First-principles data

F-containing Ge_3≡Ge dangling-bond site near the nitrided GeO2/Ge(001) interface (0.9 Å deep in Ge, measured from interface 2) was studied in HSE06 (remark: one site in one model; the site was built around H, so may be tight; a lower structure may be missing; not checked against measurements), where its energy required to remove the F atom to a free neutral atom at fixed defect charge 0 equals 4.31 eV, its dissociation energy to release a free F atom with the Fermi level at the VBM of Ge (positive if bound) equals 4.31 eV, its fluorine binding energy referenced to the free atom for a Fermi level in the middle of the germanium band gap (positive when bound) equals 4.04 eV and its Eb vs. free F atom (EF = EC of Ge, positive if bound) equals 3.71 eV.

an interfacial N dangling bond backed by two Al and one Ga, with F added, in SiO2 on the polar faces of Al0.25Ga0.75N (at a depth of 1.0 Å in Al0.25Ga0.75N, measured from interface 2 between its N face (000-1) and SiO2) was studied in HSE06 (remark: one site in one model; the site was built around H, so may be tight; a lower structure may be missing; not checked against measurements), where its energy required to remove the F atom to a free neutral atom at fixed defect charge 0 equals 1.87 eV, its energy cost of removing the bound F as a free atom with the Fermi energy at the valence band edge Ev of Al0.25Ga0.75N equals 1.87 eV and its F binding energy Eb (free-atom reference, positive if bound, EF at Al0.25Ga0.75N midgap) equals 1.79 eV.

substitutional carbon (C_O) with additional fluorine near the a-SiO2/a-InGaZnO4 heterointerface (1.7 angstroms inside the InGaZnO4 (amorphous) from interface 1) was studied in r²SCAN (remark: one site in one model; includes a wider rearrangement of the stack; an unsure charge correction; its depth differs with its charge; not checked against measurements), where its detachment energy of fluorine as a free atom when the Fermi level lies at the valence band edge of amorphous InGaZnO4 equals 2.27 eV, its E_bind of F (isolated-atom reference, positive = stable against loss of the atom), EF at mid-gap of amorphous InGaZnO4 equals 3.02 eV and its F binding energy with EF at the conduction band edge of a-InGaZnO4 (free-atom reference, positive = bound) equals 3.78 eV.

Within HSE06, the nitrogen-vacancy–fluorine complex near the interface of Al2SiO5-capped GaN(0001) (at a depth of 1.5 Å in GaN, measured from interface 1 between its Ga face (0001) and Al2SiO5) (remark: one site in one model; its depth differs with its charge; not checked against measurements) is found to have an energy required to remove the F atom to a free neutral atom at fixed defect charge 0 of 5.05 eV and a F binding energy Eb (free-atom reference, positive if bound, EF at the GaN CBM) of 4.60 eV.

the F-decorated V_O near the interface of SiO2 on the polar faces of 4H-polytype SiC (0.7 Å from interface 2 on the amorphous SiO2 side, C-face (000-1) 4H-SiC/SiO2 interface) was studied in HSE06 (remark: one site in one model; its depth differs with its charge; not checked against measurements), where its energy required to remove the F atom to a free neutral atom at fixed defect charge 0 equals 4.58 eV, its energy required to remove the F atom to a free neutral atom at fixed defect charge -1 equals 6.76 eV, its E_bind relative to an isolated F atom (Fermi energy at the 4H-SiC VBM, positive for exothermic binding) equals 4.58 eV, its binding energy with respect to free atomic fluorine for a mid-gap Fermi level in 4H-SiC (positive means favourable) equals 4.58 eV and its energy cost of removing the bound F as a free atom with EF at the conduction band edge of 4H-SiC equals 5.92 eV.

an O vacancy with added F near the interface of amorphous HfO2 on amorphous SiO2 (5.5 Å into the amorphous HfO2 from interface 1) was studied in HSE06 (remark: one site in one model; not checked against measurements), where its energy required to remove the F atom to a free neutral atom at fixed defect charge +1 equals 6.79 eV and its F binding energy with EF at the conduction band edge of a-HfO2 (free-atom reference, positive = bound) equals 5.59 eV.

A Si dangling bond (backed by three Si, a centre of the Pb family) with added F near the interface of Si2N2O on Si(001) (0.9 Å into the Si from interface 1) was studied in r²SCAN (remark: one site in one model; the site was built around H, so may be tight; a lower structure may be missing; not checked against measurements), where its energy required to remove the F atom to a free neutral atom at fixed defect charge 0 equals 5.52 eV, its dissociation energy to release a free F atom with the Fermi level at the VBM of Si (positive if bound) equals 5.52 eV, its fluorine binding energy referenced to the free atom for a Fermi level in the middle of the silicon band gap (positive when bound) equals 5.52 eV and its Eb vs. free F atom (EF = EC of Si, positive if bound) equals 5.52 eV.

an O vacancy with added F near the interface of amorphous La2O3 on amorphous SiO2 (0.5 Å into the amorphous La2O3 from interface 1) was studied in HSE06 (remark: one site in one model; a nearby site is lower; a lower state of another sort isn't counted; a lower structure may be missing; not checked against measurements), where its detachment energy of fluorine as a free atom when the Fermi level lies at the valence band edge of amorphous La2O3 equals 5.52 eV.

a near-interface O vacancy with incorporated F in the Si4O5N2/Si(001) stack (1.5 angstroms inside the Si4O5N2 (amorphous) from interface 1) was studied in HSE06 (remark: one site in one model; not checked against measurements), where its dissociation energy to release a free F atom with the Fermi level at the VBM of Si (positive if bound) equals 4.83 eV and its fluorine binding energy referenced to the free atom for a Fermi level in the middle of the silicon band gap (positive when bound) equals 4.27 eV.